Calculated properties

formula & space group & case & theory & remark & calculated bandgap energy [eV] \\
\hline
CO2 & Pnma & - & DD-RSH-CAM & - & 12.3 \\
F$_{6}$MgMnRb$_{2}$ & P4/mmm & (001)-plane biaxial strain: +1.5%, cell clamped out of plane & HSE & not the ground state & 5.1 \\
C$_{6}$H$_{10}$INO$_{2}$ & P$\bar{1}$ & at 4 GPa & r2SCAN+D3(BJ) & - & 4.0 \\
AlFe$_{2}$Ti & P4/mmm & - & PBEsol+SOC & - & 0.0 \\